First-principles data

* Al/Ni-terminated NiAl(110) with adsorbed Al(CH3)2Cl: rev-vdW-DF2 shortest bond from adsorbate Al to surface Ni 2.50 Å, shortest bond from adsorbate Al to surface Al 3.10 Å, shortest bond from adsorbate Cl to surface Al 2.37 Å, longest Al-C bond length within the adsorbate 1.99 Å, Al-Cl bond length within the adsorbate 2.38 Å
* anatase TiO2 with 2 Ga for Ti and 2 Cl for O in 8 formula units, lowest arrangement found, stress-free: r2SCAN+rVV10 (remark: this method missed its lab check; the anatase cell is probably only metastable; these methods wrongly put other TiO2 phases below rutile) energy relative to the rutile phase 11.2 meV per formula unit
* ruthenium metal [P63/mmc, No. 194], (0001) cleavage with H occupying interstitial sites on the fracture plane, 15.79 H atoms/nm² (1 per primitive in-plane cell), charge-neutral supercell, cleaved between atomic layers 2.13 Å apart: r2SCAN rigid separation energy (rigidly separated, far apart) 3.595 J/m²
* BN [F-43m], Al on B's site next to a vacancy of B, in the lowest form on its migration path: r2SCAN (remark: a rival form or path lies close; not checked against measurements) lowest principal value of the elastic dipole (positive if it expands the crystal) (charge -3, Fermi level at the valence band top) 20.7 eV, middle principal value of the elastic dipole (positive if it expands the crystal) (charge -3, Fermi level at the valence band top) 31.2 eV, highest principal value of the elastic dipole (positive if it expands the crystal) (charge -3, Fermi level at the valence band top) 35.4 eV
* Ba-substituted perovskite SrTiO3 (3 Ba on Sr sites per 8 formula units), SQS, no configurational averaging, zero stress, space group: Cm: r2SCAN+rVV10 (remark: not checked against measurements) share of O in the valence band edge 0.99, share of Ti in the conduction band edge 0.92, share of O in the conduction band edge 0.06
* the reaction SiF3* → SiF2* + F* on Mo(111): optB88-vdW//rev-vdW-DF2 (remark: not checked against measurements) reaction energy (each species adsorbed separately) -0.01 eV
* aqueous-phase reaction of OH⁻ and N(CH3)4⁺ with the silicon cluster model Si(OH)3-SiH3 that breaks the Si–Si bond, explicit solvation by 3 extra waters, 1 molar etchant in preassociated form, associative channel: PBE0-D3(BJ)/SMD//B3LYP-D4 (remark: this method missed its lab check) Gibbs energy barrier at 25 °C (largest rise from the reactants or any minimum reached first) 58.1 kJ/mol, log10 of the Eyring rate per bond in s⁻¹ (25 °C, 1 mol/L of preassociated etchant) 2.6
* ordinary In–O bond in the vicinity of the interface of amorphous Al2O3 on amorphous In3GaZn2O8, 1.7 Å into the amorphous In3GaZn2O8 from interface 1, total charge 0, reaction: among the atoms of In-O + HF, a step that breaks In-O, Zn-O, O-Al and O-H and forms Ga-F, In-O, In-O and O-H: HSE06 + transition-state theory with a kT/h prefactor (remark: one path at one site in one model; a more direct path may be much lower; not checked against measurements) log10 of the zero-point-corrected forward rate per second (at 125 °C) 4.7, log10 of the zero-point-corrected forward rate per second (at 400 °C) 8.3, log10 of the zero-point-corrected reverse rate per second (at 125 °C) -6.0, log10 of the zero-point-corrected reverse rate per second (at 400 °C) 2.0
* reaction Ti(CH3)(Cp)* → Ti(CH3)* + (Cp)* on Si-terminated C54-TiSi2(111): harmonic transition-state theory on RPBE//rev-vdW-DF2 (remark: the surface itself rearranges) log10 of the backward rate constant in s⁻¹ (300 °C, per site at unit coverages) 5.2
* bare (100) surface of MgO, etch step *OH + *OH → *O + H2O(g) (H2O forming from OH and a neighbouring OH; once the site has reacted with 2 HCl), in-plane cell area of 1.41 nm²: HSE06-D3(BJ)//r2SCAN+rVV10 (remark: not checked against measurements; the initial surface may have a lower form) reaction energy (to the separated products) 1.68 eV, reaction energy (to the adsorbed products, before desorption) 1.85 eV
* zinc(II) oxide [P63mc, No. 186], prismatic-plane stacking fault on (11-20), 1/2[1-101] translation across the fault plane: r2SCAN expansion normal to the fault 0.215 Å
* unimolecular decomposition AlH2(AsH3)⁻ → AsH3 + AlH2⁻ in vacuum: ωB97M-V//ωB97X-D3(BJ) (remark: not checked against measurements) dissociation energy at 0 K 0.27 eV
* Cl⁺ fragment ion production via e⁻ + WHCl2 → WHCl + Cl⁺ + 2e⁻ in the gas phase: B2GP-PLYP-D3(BJ)//ωB97X-D3(BJ) (remark: not checked against measurements) thermochemical threshold energy at 0 K 17.45 eV
* diffusion of the Al vacancy in bulk CsCl-type RuAl: r2SCAN (remark: not checked against measurements; not relaxed in its magnetic state) migration barrier 2.61 eV
* reaction Rh(CH3C(O)CC(CH3)O)(acac)2* → Rh(acac)2* + CH3C(O)CC(CH3)O* on Al/Rh-terminated RhAl(110), acac: acetylacetonate: harmonic transition-state theory on r2SCAN+rVV10//rev-vdW-DF2 (remark: the same calculation in rev-vdW-DF2 missed its lab check on barriers; the barrier may be too low, as DFT didn't follow the whole path; the barrier may be far too high, as the path may not begin at the reactant's lowest pose; the saddle is mainly another motion than the bond's breaking) log10 of the backward rate constant in s⁻¹ (300 °C, per site at unit coverages) 1.1
* α-cristobalite SiO2(101) slab with single (Q3) silanols at a coverage of 4.9 nm⁻², adsorbed product of the step O-AlMe2* + H → O-AlMe* + CH4 (earlier: AlMe3 monomer binds at O-H and loses Me as CH4), surface concentration Γ = 0.61 nm⁻²: r2SCAN on r2SCAN+rVV10 geometries (remark: the product may have lower forms) shift of the vacuum level by the adsorbate (relative to the adsorbate-free surface) 0.02 eV
* gaseous GaH2(SiMe3), name: dihydrido(trimethylsilyl)gallium: ωB97M-V//ωB97X-D3(BJ) (remark: not checked against measurements) vertical ionization energy 8.85 eV, adiabatic ionization energy 7.96 eV, vertical electron affinity 0.30 eV, adiabatic electron affinity 0.52 eV, anion vertical detachment energy 1.00 eV
* the aqueous cleavage of the As-O bond of As(OH)2-OAs(OH)2 (a cluster model of the native oxide of a III-V compound of As) by HF with H3O⁺, 3 further explicit waters, etchant at 1 mol/L, its parts already together, direct path with no adduct: LC-ωPBE-D3(BJ)/SMD//B3LYP-D4 (remark: this method missed its lab check) Gibbs energy barrier at 25 °C (largest rise from the reactants or any minimum reached first) 58.1 kJ/mol, log10 of the Eyring rate per bond in s⁻¹ (25 °C, 1 mol/L of preassociated etchant) 2.6
* ordered Hf0.5Zr0.5O2 [Pc, No. 7], vacancy–vacancy complex (V_O–V_O), alloy with ordered site occupancies, energetically preferred defect structure taken separately for each charge: r2SCAN (remark: not checked against measurements) lowest principal value of the elastic dipole (positive if it expands the crystal) (charge 0) -9.3 eV, middle principal value of the elastic dipole (positive if it expands the crystal) (charge 0) -4.0 eV, highest principal value of the elastic dipole (positive if it expands the crystal) (charge 0) -2.8 eV
* H-transfer step from adsorbed CH3C(O)CHC(CH2)O to the Ni(111) surface, CH3C(O)CHC(CH2)O* → CH2C(O)CHC(CH2)O* + H*: rev-vdW-DF2 (remark: not checked against measurements) reaction energy (each species adsorbed separately) -0.03 eV
* two-atom system of uncharged Te and Cs in free space, lowest electronic state found, relative to the separated-atom limit: scalar-relativistic Hartree-Fock (remark: not checked against measurements) interaction energy (0.35 Å apart) 10201.4 eV, interaction energy (0.4 Å apart) 7150.5 eV, interaction energy (0.45 Å apart) 5136.9 eV, interaction energy (0.5 Å apart) 3791.5 eV, interaction energy (0.6 Å apart) 2119.0 eV, interaction energy (0.7 Å apart) 1281.4 eV
* the gas-phase dissociative electron attachment e⁻ + MoMe(CO) → Mo(CO) + CH3⁻: B2GP-PLYP-D3(BJ)//ωB97X-D3(BJ) (remark: not checked against measurements) thermochemical threshold energy at 0 K 2.70 eV
* the gas-phase dissociative ionization e⁻ + SiCl2(PMe3) → SiCl2⁺ + PMe3 + 2 e⁻: ωB97M-V//ωB97X-D3(BJ) (remark: not checked against measurements) thermochemical threshold energy at 0 K 10.65 eV
* gaseous GaMe2(iBu)⁺, doublet, cation of: isobutyldimethylgallium: ωB97X-D3(BJ) Hirshfeld charge on the Ga atom 0.63 e, Hirshfeld charge on each methyl ligand -0.01 e, Hirshfeld charge on the isobutyl ligand 0.39 e, Hirshfeld spin population on the Ga atom 0.15, Hirshfeld spin population on each methyl ligand 0.05, Hirshfeld spin population on the isobutyl ligand 0.74
* gas-phase electron-impact dissociative ionization e + C4H2 → C2H⁺ + C2H + 2e, parent molecule: butadiyne: PBE0-D3(BJ)//ωB97X-D3(BJ) thermochemical threshold energy at 0 K 18.61 eV
* cristobalite-like GeSe2 [I-42d], vanadium (V, which isn't a vacancy) on Ge's site, with the pure elements as reservoirs: r2SCAN+rVV10 with HSE06 band edges (remark: not checked against measurements) formation energy with Fermi level in mid gap -0.83 eV, most stable charge with Fermi level in mid gap 0.00 e
* CH3CHCH2_ads → CH3CHCH_ads + H_ads on silicon-terminated NiSi2(111): optB88-vdW//rev-vdW-DF2 (remark: the same calculation in rev-vdW-DF2 missed its lab check) activation barrier from the adsorbed reactant 1.42 eV, energy of the transition state relative to the gas-phase reactant 0.32 eV
* single Co atom on freestanding 1H-NbS2 monolayer with an S divacancy formed by removing the top and bottom S atoms of one column: RPBE on rev-vdW-DF2 geometries (remark: not checked against measurements) barrier to pass through the sheet from where it lands 1.54 eV
* gas-phase reaction Al(CH3)2Cp → Al(CH3) + cyclo[CH(CH3)CHCHCHCH]: transition-state theory on CCSD(T)//PBE0-D3(BJ) with Lindemann falloff (remark: the same calculation in ωB97M-V missed its lab check on main-group rates) log10 of the rate constant in s⁻¹ (300 °C, in 100 Pa of N2) -16.2
* H at an interstitial site in low-density amorphous InGaZnO4, ρ = 5.24 g cm⁻³, charge +1, hydroxyl O bonded to Zn at 2.05 Å and In at 2.23 and 2.23 Å, next O at 2.27 Å from H: r2SCAN (remark: a learned potential made the glass; this method's wavenumbers just missed their lab check) harmonic O-H stretch wavenumber 3624 cm-1, O-H bond length 0.972 Å, Bader charge of H 0.59 e
* adsorbate-free Ir (111) facet, surface Ir atom (bonded to 9 Ir, and to N and Ti of the adsorbate; 0.2 Å above the adsorbate-free surface's top heavy atom) beside intact adsorbed Ti(NMe2)4, surface concentration Γ = 0.98 nm⁻²: PBEsol ΔSCF on r2SCAN+rVV10 geometries (remark: its lab check passed, but had no case like this) core-level Ir 4f7/2 binding energy (from the Fermi level, calibrated to one measured line) 60.66 eV, core-level Ir 4f7/2 binding-energy shift (relative to the substrate's own line) -0.14 eV
* Si(111) with one F on each top Si atom, etch step (*Si)3Si• + COF2(g) → (*Si)3SiF + COF(g) (the dangling bond taking F from COF2), cell area 1.15 nm²: transition-state theory on HSE06-D3(BJ)//r2SCAN+rVV10 with a ωB97M-V cluster correction (remark: r2SCAN+rVV10 missed its lab check on barriers; semilocal DFT tends to lower or remove radicals' barriers) log10 of the rate of crossing the barrier in s⁻¹ (from the gas at 1 Torr, per free site, 25 °C) -19.4, log10 of the rate of crossing the barrier in s⁻¹ (from the gas at 1 Torr, per free site, 250 °C) -9.7, log10 of the rate of crossing the barrier in s⁻¹ (from the gas at 1 Torr, per free site, 600 °C) -4.3, log10 of the rate constant of crossing the barrier in s⁻¹ (from the adsorbed state, 25 °C) -12.4, log10 of the rate constant of crossing the barrier in s⁻¹ (from the adsorbed state, 250 °C) -1.4